DFT results

schafarzikite-type ZnSb2O4(110) surface | DFT (r2SCAN) | surface energy: 0.26 J/m2
Th5Be4Ga2Ge2Si3 (P-6m2, hexagonal) | DFT (r2SCAN) | magnetic moment: 0.00 μB/atom
Zr3Al3C5(0001) surface (P6_3/mmc, hexagonal) | DFT (r2SCAN) (remark: on the Al side of (0001), with the saddle 0.41 eV below the gas) | barrier to splitting gaseous NH3 in r2SCAN: 0.00 eV
Co2NiSn3 (Cmmm) | DFT (r2SCAN) | largest atomic moment: 1.02 μB | magnetisation: 0.00 T | size of the spin polarisation at Fermi level: 0.00 % | lead of parallel spins over the best other order: -32 meV per magnetic atom
Sr3Ca2V3O13 (P-1, triclinic) | r²SCAN+U | magnetic moment: 0.00 μB/atom
A15 Nb3Sb(210) surface | DFT (r2SCAN) | surface energy: 2.16 J/m2
Ba10(O2)(PO4)6 (P-1, triclinic) | PBE0 | volume: 16.4 Å³/atom
Mg4Zn4P12ON24 (R3m) | r²SCAN+rVV10 | volume: 11.6 Å³/atom
Li2AgAuO2(010) surface (Fmmm, orthorhombic) | DFT (r2SCAN) | surface energy: 0.44 J/m2
YInAl2O6 (Pmc2_1, orthorhombic) | DFT (r2SCAN) | density: 5.88 g/cm³ | energy above competing phases: 47 meV/atom | cohesive energy: 6.15 eV/atom
GdBe2Ge2(116) surface (I4/mmm, tetragonal) | DFT (r2SCAN) | work function: 3.88 eV
Ta3Co3Sb4 (I-43d) | r²SCAN+rVV10 | volume: 17.0 Å³/atom